{"compound": "gas-phase formation of HfH3Cl and BH2Cl from HfH2Cl2 and BH3 via ligand exchange", "method": "ωB97M-V//ωB97X-D3(BJ)", "remark": "not checked against measurements", "enthalpy of reaction at 298 K [kJ/mol]": 117.8, "reaction free energy ΔG at 100 °C and 1 bar [kJ/mol]": 114.0, "reaction free energy ΔG at 200 °C and 1 bar [kJ/mol]": 112.9, "reaction free energy ΔG at 300 °C and 1 bar [kJ/mol]": 111.7, "reaction free energy ΔG at 400 °C and 1 bar [kJ/mol]": 110.4}
{"compound": "gas-phase reaction PtF6 + CH3SH → Pt(CH3S)F5 + HF", "method": "ωB97M-V//ωB97X-D3(BJ)", "remark": "this method missed its lab check on transition metals' reaction enthalpies; a species has a lower, rearranged form; strong spin-orbit coupling is left out; a species is a high-lying triplet, not what would really form", "enthalpy of reaction at 298 K [kJ/mol]": -278.5, "reaction free energy ΔG at 100 °C and 1 bar [kJ/mol]": -279.1, "reaction free energy ΔG at 200 °C and 1 bar [kJ/mol]": -279.2, "reaction free energy ΔG at 300 °C and 1 bar [kJ/mol]": -279.4, "reaction free energy ΔG at 400 °C and 1 bar [kJ/mol]": -279.7}
{"compound": "gas-phase formation of TiH3Br and BH2Br from TiH2Br2 and BH3 via ligand exchange", "method": "PW6B95-D3(BJ)//ωB97X-D3(BJ)", "remark": "not checked against measurements", "enthalpy of reaction at 298 K [kJ/mol]": 118.8}
{"compound": "the gas-phase abstraction Sc(N(CH3)2)3 + Cl → Sc(CH3NCH2)(N(CH3)2)2 + HCl", "method": "ωB97M-V//ωB97X-D3(BJ)", "remark": "this method missed its lab check on transition metals' reaction enthalpies", "enthalpy of reaction at 298 K [kJ/mol]": -91.7, "reaction free energy ΔG at 100 °C and 1 bar [kJ/mol]": -105.1, "reaction free energy ΔG at 200 °C and 1 bar [kJ/mol]": -108.8, "reaction free energy ΔG at 300 °C and 1 bar [kJ/mol]": -112.6, "reaction free energy ΔG at 400 °C and 1 bar [kJ/mol]": -116.3}